Calculated properties

CdI2-type HfSe2; DFT (LDA) (remark: without LO-TO splitting); highest Γ-point phonon frequency: 220 cm^-1
HfVS2Se2, two-dimensional crystal, +2% uniaxial strain along the shortest lattice vector; PW91; net magnetization: 0.18 Bohr magnetons per atom
VTiCN (space group P4/mmm, tetragonal), uniaxial strain ε = +3% along [001]; GFN1-xTB (tight binding); E(ε) − E(0): 8.224 meV per atom; uniaxial stress (tension positive): 8.985 GPa
MgZn5Te6 (space group Cm); DFT-PBE; avg. NN distance at the Te site (4 neighbors): 2.703 Å